Computed values

With r2SCAN meta-GGA, we obtain for Sc6Rh2Al [Immm] a ΔEf of -0.61 eV per atom. Calculations on B2 YRh (110) [Pm-3m, #221] with r2SCAN meta-GGA (remark: on (110), next to Rh and Y) yield a H2 dissociated-state energy with the fragments next to each other (r2SCAN meta-GGA) of -1.83 eV. Calculations on Ba3 Cr1 O6 [Cmc2_1, #36] with r2SCAN, for its lowest face yield a surface energy γ of 0.25 J m-2 and a surface IP of 3.84 eV. Calculations on Fe3 Ga1 Si2 (10-10) [P6/mmm, #191] with r2SCAN meta-GGA yield a surface formation energy of 1.83 J m-2. Calculations on Mo2 Nb1 O8 [C2/m, #12] with r2SCAN+rVV10 yield an atomic volume of 15.2 A^3/atom. Calculations on Mo1 O3 [P-62m, #189] with r2SCAN+U yield a ΔEf of -1.67 eV per atom. In the lab, Mo1 O3 (phase not stated) shows a formation enthalpy of -745.6 kJ/mol (298 K, nonstoichiometric compound). With r2SCAN meta-GGA, we obtain for C1 Rh1 V2 [P6_3/mmc, #194] a net spin moment of 0.00 μ_B/atom. With HSE06 hybrid DFT, we obtain for NaErP2S6 [P-1] (remark: 4f levels left out) a theoretical smallest direct band-gap energy Eg,dir of 3.62 eV and a theoretical energy gap including spin-orbit interaction of 3.56 eV.